Calculated properties

* amorphous TiO2 with 4.1×10¹⁴ OH/cm², reaction C5H13O3Si* + H2 → C5H14O3Si + H* at a full inhibitor layer of trimethoxy(propyl)silane (bound by Si(nPr)(OMe)3 + H* → SiC5H13O2* + CH4O; 2.0 per nm²), slab cell with a surface area of 1.46 nm²: r2SCAN+rVV10 (remark: one patch of a glass that a learned potential made) d(H–Ti) of the new bond in the product 1.72 Å